When the (110) BeCdSe2 surface (I-42d) (8.0 Å thick film) is calculated with SCAN, the ionization potential (IP) is 6.18 eV. When the (100) Li4OBr2 surface (I4/mmm) (3.9 Å thick film) is calculated with r²SCAN, the ionization potential (IP) is 5.92 eV.